First-principles data

At the LDA level, ordered ZnS₀.₆Se₀.₄ (space group Cm, #8) (+3% uniaxial strain along [001]) shows a hole mass (harmonic mean over directions) of 0.273 m_e. According to LAK, Sn₃ZrS₄Se₄ (space group P3m1, #156) (+2.4% biaxial strain in the (0001) plane) has a hole mass (harmonic mean over directions) of 0.346 m_e. At the LDA level, NaCl-type KBr (at 3 GPa) shows a hole mass (harmonic mean over directions) of 0.927 m_e. At the GGA-PBE level, In₂HgAs₂Br₂ (space group C2, #5) (+2.25% shear strain between [001] and [010]) (remark: doubtful) shows a hole mass (harmonic mean over directions) of 1.140 m_e. At the GGA-PBEsol level, ordered Hf₀.₂₅Zr₀.₂₅Ti₀.₅O₂ (space group Pm, #6) (-1.5% uniaxial strain along [010]) (remark: doubtful) shows a hole mass (harmonic mean over directions) of 1.129 m_e. According to MS2, ordered Cd₀.₅Zn₀.₅Te (space group P-4m2, #115) (+0.8% uniaxial strain along [001]) has a hole mass (harmonic mean over directions) of 0.201 m_e, an energy relative to the unstrained cell of 0.188 meV/atom and a uniaxial stress, positive in tension of 0.269 GPa. At the LDA level, PbRbI₂Br (space group P4/mmm, #123) shows a hole mass (harmonic mean over directions) of 0.150 m_e. At the GGA-PBE level, GeTiO₃ (space group P4mm, #99) shows a hole mass (harmonic mean over directions) of 0.708 m_e. At the LDA level, InGa3Al2N6 (space group Cm) (+3% biaxial strain in the (001) plane, other dimensions held) shows a hole mass (harmonic mean over directions) of 0.639 m_e, an energy relative to the unstrained cell of 26.62 meV/atom and a mean in-plane stress, positive in tension of 11.90 GPa. At the PBE+D3(BJ) level, a nanosheet of ordered GaSe₀.₇₅S₀.₂₅ shows a hole mass (harmonic mean over directions) of 2.950 m_e. According to PW91, a nanosheet of ordered WS₀.₅Se₁.₅ (+1% uniaxial strain in its plane, at right angles to a shortest lattice vector) has a hole mass (harmonic mean over directions) of 0.429 m_e. According to PBEsol+U, V₂LaLiO₇ (space group I-4m2, #119) (+2% uniaxial strain along [110]) has a hole mass (harmonic mean over directions) of 1.395 m_e, an energy relative to the unstrained cell of 2.891 meV/atom and a uniaxial stress, positive in tension of 4.025 GPa. At the r2SCAN+D3(BJ)-ATM level, ordered W₀.₅Mo₀.₅SSe (space group P-6m2, #187) shows a hole mass (harmonic mean over directions) of 0.783 m_e, a shear modulus (Hill average) of 37.05 GPa, a Young's modulus (Hill average) of 89.95 GPa, an elastic constant C11 of 217.2 GPa and an elastic constant C12 of 51.28 GPa. According to RPBE, InSc₂Y₂N₅ (space group R3m, #160) (-1.5% uniaxial strain along [0001]) has a hole mass (harmonic mean over directions) of 0.599 m_e. According to LDA, GeSi11 (space group C2) (+1.5% shear strain between [100] and [010]) has a hole mass (harmonic mean over directions) of 0.217 m_e, an energy relative to the unstrained cell of 1.055 meV/atom and a shear stress of 1.125 GPa. At the SCAN level, a nanosheet of GaTe shows a hole mass (harmonic mean over directions) of 1.827 m_e.